Calculated properties

## Mg₇Y₃Ru [P6₃/mmc]
PBEsol results
electronic density of states near the Fermi level (within about 0.4 eV): 0.651 states/eV per atom

## YAlSn₂ [P4/mmm], neutral Al_{Sn} center, 32-atom supercell, referenced to the pure elements
PET-OMAD-S (machine-learned potential) results
formation energy E_f: 0.2 eV

## RbSrSb [P4/nmm], (101) facet, film thickness 9.3 Å
TM results
ionization potential: 2.8 eV

## Mo2Rh2Pt5 [C2/m]
PBEsol results
electronic density of states near the Fermi level (within about 0.2 eV): 0.866 states/eV per atom
modulus of rigidity (Hill average): 139.0 GPa
Hill Young's modulus EH: 360.9 GPa
polycrystalline Poisson's ratio ν (Hill average): 0.298
polycrystalline longitudinal sound velocity: 5.281 km s⁻¹
aggregate shear-wave velocity VS: 2.831 km s⁻¹

## Co₄Ni [C2/m], (100) facet, film thickness 7.1 Å
vdW-DF2 results
remark: doubtful: it includes the strain energy of another functional's geometry
specific surface energy: 2.0 J/m^2

## SrCa₅Se₆ [C2/m], (010) facet, film thickness 18.9 Å
r²SCAN+D3(BJ) results
ionization potential: 4.6 eV

## wurtzite InN [P6₃mc], Se_{In} center, 1 out of 24
r2SCAN results
a: 3.562 angstrom
lattice parameter c: 5.688 angstrom
average bond length at the dopant site (4 nearest neighbors): 2.100 angstrom
relative change in volume per atom: 0.235 %

## Zr₃TaTe₈ [R3̄m]
HSE06+D3(BJ) results
remark: doubtful: it includes the strain energy of another functional's geometry
E_f: -0.8 eV atom⁻¹

## Li₄Sr₃Si₂N₆ [C2/m], neutral V_{Si} center, 45-atom supercell, referenced to the pure elements
r2SCAN results
formation energy E_f: 9.7 eV

## Ti₃NbAl₁₂ [Im3̄m]
MACE-MPA-0 (machine-learned potential) results
aggregate shear-wave velocity VS: 4.058 km s⁻¹
Debye temperature derived from elastic moduli: 538.7 K

## SrMg₂Zn₂ [I4/mmm], (100) facet, film thickness 13.3 Å
HSE06 results
calculated band gap Eg: 0.0 eV

## Sc₃Te₂S₂ [C2/m]
r2SCAN results
a: 12.68 angstrom
cell parameter along the b axis: 3.809 angstrom
lattice parameter c: 6.980 angstrom
density ρ: 4.523 g cm⁻³
mean nearest-neighbour (NN) spacing: 2.698 angstrom
angle between the a and c axes of the conventional cell: 98.26 deg